{"formula": "trigonal Ba₂H₃Br", "sg": "P-3m1, No. 164", "xc": "r2SCAN", "thermal pressure slope ∂Pth/∂T along a at 300 K [MPa/K]": 2.1, "b-axis thermal pressure coefficient at 300 K [MPa/K]": 2.1, "temperature derivative of thermal pressure in the c direction at 300 K [MPa/K]": 2.1}
{"formula": "trigonal yttrium magnesium copper phosphide (YMgCuP₂)", "sg": "P3m1, No. 156", "xc": "r2SCAN", "remark": "signs depend on the cell's orientation", "piezoelectric strain coefficient d15 [pC/N]": -8.0, "piezoelectric strain coefficient d22 [pC/N]": 2.6, "piezoelectric strain coefficient d31 [pC/N]": -9.4, "piezoelectric strain coefficient d33 [pC/N]": 40.8}